DFT results

1. Fe2Rh6B(111) (Fm-3m), t_film = 4.5 Å: PET-OMat-S (machine-learned potential) γ_surf 1.9 J m⁻²
2. Au2Sn3(0001) (P63/mmc), t_film = 13.1 Å: DFT-HSE06 (remark: doubtful: it includes the strain energy of another functional's geometry) γ_surf 0.6 J m⁻²
3. CoPtNiAl(11-20) (R3m), t_film = 8.1 Å: DFT-r2SCAN (remark: doubtful: it includes the strain energy of another functional's geometry) γ_surf 1.6 J m⁻²
4. ScMnRh2(110) (Fm-3m), t_film = 4.4 Å: SevenNet-l3i5 (machine-learned potential) γ_surf 1.6 J m⁻²